Computed values

Compound, Space group, Theory, g(EF) [per eV per atom]
V3MoMn4, Pmmm, r²SCAN, 0.72
Sc6GeAs5, C2/m, r²SCAN, 0.22
FeCo6Ni5, Immm, r²SCAN, 0.85
Ga2Rh3Mg2, No. 12, r²SCAN, 0.41
IrRuCo, No. 44, r²SCAN, 1.02
Pd3La2Si, No. 69, r²SCAN, 0.66
Hf3FeRu4, P4/mmm, r²SCAN, 0.25
Mg2ScY, No. 225, r²SCAN, 0.94